Computed values

near-interface H-decorated C_Si defect in the polar-face SiO₂/4H-SiC stack, 4H-SiC(000-1) C-face/SiO₂, interface no. 2, 6.4 Å on the semiconductor side
functional: r2SCAN
remark: one site in one model; the passivant doesn't stay bonded at the defect; not checked against measurements
binding energy (positive if bound) relative to a free H atom (charge 0 before and after): 1.73 eV
binding energy (positive if bound) relative to a free H atom (Fermi level at the VBM of 4H-SiC): 2.87 eV
binding energy (positive if bound) relative to a free H atom (Fermi level at mid-gap of 4H-SiC): 1.73 eV